crystal & case & method & remark & result \\
\hline
cleavage of chlorine from surface-bound CH$_3$Cl, with CH$_3$ and Cl both staying adsorbed, on NbSi$_2$(10$\bar{1}$2) terminated by silicon & - & r2SCAN+rVV10//rev-vdW-DF2 & not checked against measurements & reaction energy with each species adsorbed separately -2.19 eV \\
methylated amorphous SiO2 (a model of SiOCH), with 2.8 Si-CH3 and 1.4 OH per nm² & reaction [C4H12NSi]* + Ru(tmm)(CO)3 → [C4H12NSi]Ru(tmm)(CO)2* + CO (Ru(tmm)(CO)3 = tricarbonyl(trimethylenemethane)ruthenium) at a full inhibitor layer of bis(dimethylamino)dimethylsilane (bound by SiMe2(NMe2)2 + H* → SiC4H12N* + C2H7N; 0.7 per nm²), 1.45 nm² cell & ωB97M-V//r2SCAN+rVV10 & not checked against measurements; one patch of a glass that a learned potential made; the slab may have a lower form & E(adsorbed products) − E(separated reactants) 0.25 eV; E(separated products) − E(separated reactants) 0.44 eV \\
bare (0001) surface of β-Si$_3$N$_4$ & etch step HF(g) → F (on 1 Si) + H (on 1 N) (HF splitting its H-F bond, starting over Si and N), 1.50 nm² supercell & r2SCAN+rVV10 & not checked against measurements; the surface is metastable, as it has a lower form & reaction energy from the separated reactants to the product -3.80 eV; overall reaction energy of the same dissociative step from non-interacting reactants to the most stable final state found (which may not be bonded as written) -4.25 eV \\
the reaction SiCl3CH2CHCH2* → CH2CHCH2* + SiCl3* on Co/Si-terminated CoSi2(110) & - & rev-vdW-DF2 & not checked against measurements & reaction energy with each species adsorbed separately -0.36 eV \\
H-covered Si(001)-2×1, calculated in a cell of four dimers & reaction H* + H* → H2(g) (recombinative desorption) at neighbouring atoms of two dimers in one row (Si-H and Si-H), 1.18 nm² supercell & rev-vdW-DF2//r2SCAN+rVV10 & not checked against measurements & reaction energy ΔE$_r$ to the isolated products 2.25 eV; ΔE$_{rxn}$ (adsorbed products, before desorption) 2.16 eV; energy needed to release the adsorbed product into the gas phase 0.08 eV \\
MoF$_3$* → MoF$_2$* + F* on Mo(321) & - & rev-vdW-DF2 & this method puts whole depositions too far uphill & reaction energy with each species adsorbed separately -0.69 eV \\
conversion of TiI$_2$* and H* to TiI* and HI* on the Si-terminated (210) facet of TiSi (unit cell with b < c < a) & - & r2SCAN+rVV10//rev-vdW-DF2 & this method puts whole depositions too far uphill & reaction energy with each species adsorbed separately 2.07 eV \\
organosilicate glass (SiCOH) with two methyl groups to three Si (modelled as Si27C18O45H54) & reaction Si-CH3 + H2 → Si-H + CH4 of one molecule with one Si-CH3 bond, at one 1.83 Å bond picked as typical, with the attacked Si bonded to 3 O and 1 C, and the leaving C to 3 H and 1 Si at angles of 109°, 111° and 112° to the bond & r2SCAN+rVV10 & this method missed its lab check on reaction energies; the glass is a bond-switching model & E$_{products}$ − E$_{reactants}$ (free molecule and empty glass as reactants, byproduct removed to the gas phase) -0.06 eV \\
aminated monoclinic HfO$_2$(001) with bridging NH$_2$ at 3.8 per nm² and bridging OH at 3.8 per nm² & etch step *Hf + *OH + HI(g) → *Hf-I + H2O(g) (HI turning OH into H2O), 1.06 nm² supercell & r2SCAN+rVV10 & not checked against measurements; other bonds change too; the surface is metastable, as it has a lower form & energy of reaction between the separated reactants and the separated products 0.88 eV; final-state energy before desorption, relative to the separated reactants -1.53 eV; energy of the desorbed gaseous product relative to its adsorbed state 2.40 eV \\
the reaction CHCHC* → CHCC* + H* on Al-terminated Al3Ti(110) & - & r2SCAN+rVV10//rev-vdW-DF2 & not checked against measurements & reaction energy with each species adsorbed separately 0.28 eV \\
Cu(111) (clean surface) & reaction Mo(MeCp)(CO)2(NO) → Mo(MeCp)(CO)2* + NO* (Mo(MeCp)(CO)2(NO) = dicarbonyl(methylcyclopentadienyl)(nitrosyl)molybdenum), surface cell area 0.88 nm² & r2SCAN+rVV10 & not checked against measurements; a structure isn't fully relaxed & E(adsorbed products) − E(separated reactants) -1.33 eV \\
a-SiN:H with 20 at.% H (Si$_{44}$N$_{62}$H$_{26}$ model) & reaction Si-N + H2O → Si-OH + H-N of one molecule with one Si-N bond, averaged over 3 representative bonds & r2SCAN+rVV10 & this method missed its lab check on reaction energies; the glass is a bond-switching model; many such bonds gave no path; at some sites the attacked bond doesn't fully break; at some sites it includes a lasting rearrangement of the glass & reaction energy relative to the gas-phase molecule and the pristine glass (negative = exothermic) 1.20 eV \\
the reaction Mo(NH)Cl* → Mo(HCl)N* on Mo/N-terminated β-Mo2N(001) & - & rev-vdW-DF2 & this method puts whole depositions too far uphill & reaction energy with each species adsorbed separately 2.37 eV \\
reaction MoH(Cp)* → MoH* + (Cp)* on Si-terminated Mo3Si(110) & - & optB88-vdW//rev-vdW-DF2 & this method puts whole depositions too far uphill & reaction energy with each species adsorbed separately 1.88 eV \\
c-[CCHCHCHCHCH]* + O* → c-[CCCHCHCHCH]* + OH* on Ir(111) & - & r2SCAN+rVV10//rev-vdW-DF2 & not checked against measurements & reaction energy with each species adsorbed separately 0.66 eV \\
loss of C$_2$H$_5$* from Zn(C$_2$H$_5$)* to leave Zn* on the Rh(111) facet & - & optB88-vdW//rev-vdW-DF2 & this method puts whole depositions too far uphill & reaction energy with each species adsorbed separately -0.14 eV \\
CH$_2$C(CH)O(a) → CH$_2$CO(a) + CH(a) on the nickel (111) surface & - & rev-vdW-DF2 & not checked against measurements & reaction energy with each species adsorbed separately -0.19 eV \\
Ru–CH$_2$C(CH)CH$_2$ bond cleavage in adsorbed Ru(CH$_2$C(CH)CH$_2$) on Ru(10$\bar{1}$1), with both fragments staying adsorbed & - & RPBE//rev-vdW-DF2 & this method puts whole depositions too far uphill & reaction energy with each species adsorbed separately 0.12 eV \\
(100)-(2×1) Si$_{0.5}$Ge$_{0.5}$ with one F on each dimer atom & etch step H(g) → H (on the site's own Si), with the surface's Ge-Si parted (the first reaction of H• near the Si-Ge dimer bond of (*Ge)2(*GeF)SiF), site with one Si atom initially bonded to one F (1.59 Å) and three Ge (2.38, 2.39, 2.46 Å), 1.22 nm² surface cell & RPBE//r2SCAN+rVV10 & not checked against measurements; its electronic state is in doubt; one random arrangement of the alloy & reaction energy from the separated reactants to the product -1.26 eV \\
a-InGaZnO$_4$ slab with 6.9 surface OH per nm² & reaction [C4H9S]* + Hf(NMe2)4 → NMe2* + [C4H9S]Hf(NMe2)3 (Hf(NMe2)4 = tetrakis(dimethylamido)hafnium) at a full inhibitor layer of butanethiol (bound by BuSH + OH* → C4H9S* + H2O; 5.2 per nm²), surface cell area 1.16 nm² & rev-vdW-DF2//r2SCAN+rVV10 & not checked against measurements; one patch of a glass that a learned potential made; the slab has a lower form & E(adsorbed products) − E(separated reactants) 0.34 eV \\
breakup of surface-bound COOH into surface-bound CO$_2$ and H fragments on (021)-oriented, Si-terminated C49 TiSi$_2$ (crystal axes chosen so that a < c < b) & - & optB88-vdW//rev-vdW-DF2 & not checked against measurements & reaction energy with each species adsorbed separately -0.19 eV \\
reaction Al(N(CH3)2)(C2H5)2* → Al(N(CH3)2)(C2H5)* + C2H5* on Al/Sc-terminated Al3Sc(111) & - & r2SCAN+rVV10//rev-vdW-DF2 & this method puts whole depositions too far uphill & reaction energy with each species adsorbed separately -0.22 eV \\
the reaction HI* → H* + I* on Si-terminated tetragonal MoSi2(112) precovered with 14.5 O per nm² & 1.24 nm² cell & r2SCAN+rVV10//rev-vdW-DF2 & not checked against measurements; the surface itself rearranges; the layer has a lower arrangement that the search missed; may include a further rebuilding of the surface; the products may have a lower form, or attract & reaction energy with each species adsorbed separately -1.50 eV \\
dissociation of adsorbed CH$_2$NCH$_2$CH$_2$N into adsorbed CHNCH$_2$CH$_2$N and H on the Al/Ni-terminated NiAl(110) surface & - & r2SCAN+rVV10//rev-vdW-DF2 & not checked against measurements & reaction energy with each species adsorbed separately -0.14 eV \\
amorphous SiBCN (hydrogen content 8 at.%, cell composition Si$_{28}$B$_{24}$N$_{54}$C$_8$H$_{10}$) & reaction B-C + H2O → B-OH + H-C of one molecule with one B-C bond, attack at B with 2 N and 1 C nearest neighbors, breaking a typical 1.6 Å bond to C, which has 4 B neighbors and bond angles of 108°, 118° and 119° with that bond & PBE0-D3(BJ) on r2SCAN+rVV10 geometries & the same calculation in r2SCAN+rVV10 missed its lab check on reaction energies; the glass is a bond-switching model; this glass's gap and easiest reactions may be those of defects & reaction energy relative to the gas-phase molecule and the pristine glass (negative = exothermic) 0.30 eV \\
the reaction SiClF2* → SiClF* + F* on Si-terminated tetragonal WSi2(112) & - & optB88-vdW//rev-vdW-DF2 & not checked against measurements & reaction energy with each species adsorbed separately -0.11 eV \\
Co(0001) (clean surface) & reaction aniline → C6H6N* + H* (by C-H scission), surface cell area 0.84 nm² & RPBE//r2SCAN+rVV10 & not checked against measurements & E(adsorbed products) − E(separated reactants) 0.91 eV \\
elementary step NH* → H* + N* on the Ni-terminated (100) surface of δ-phase Ni$_2$Si in the b < a < c axis setting & - & r2SCAN+rVV10//rev-vdW-DF2 & not checked against measurements & reaction energy with each species adsorbed separately 0.51 eV \\
amorphous TiO2 with 4.1 OH per nm² & reaction O-H* + Ru(tmm)(CO)3 → O-Ru(CO)3(tmm·H)* (Ru(tmm)(CO)3 = tricarbonyl(trimethylenemethane)ruthenium) at a full inhibitor layer of acetylacetone (enol) (bound by Hacac + OH* → C5H7O2* + H2O; 2.0 per nm²), 1.46 nm² cell & r2SCAN+rVV10 & not checked against measurements; one patch of a glass that a learned potential made & E(adsorbed products) − E(separated reactants) -0.27 eV \\
a-SiOC (9 at.% C, H-free, Si$_{42}$C$_{10}$O$_{64}$ supercell) & reaction Si-C + HF → Si-F + H-C of one molecule with one Si-C bond, at one 2.05 Å Si–C bond selected for a low transition-state energy, attacked Si coordinated by 2 O and 2 C, leaving C by 4 Si at 100°, 101° and 113° to that bond & r2SCAN on r2SCAN+rVV10 geometries & the same calculation in r2SCAN+rVV10 missed its lab check on reaction energies; the glass is a bond-switching model & reaction energy relative to the gas-phase molecule and the pristine glass (negative = exothermic) -1.35 eV \\
the reaction Ta(CH3NCH2)(N(CH3)2)4* → Ta(N(CH3)2)4* + CH3NCH2* on Al-terminated Al3Ta(110) & - & r2SCAN+rVV10//rev-vdW-DF2 & this method puts whole depositions too far uphill & reaction energy with each species adsorbed separately -0.99 eV \\
AlN(0001) with three NH$_2$ and one NH$_3$ per four surface Al atoms & reaction NH2* + EtOH → OEt* + NH3 (EtOH = ethanol), surface cell area 1.00 nm² & r2SCAN+rVV10 & not checked against measurements; the gaseous product is hardly bound there; the polar slab has an unscreened field & E(adsorbed products) − E(separated reactants) 2.27 eV \\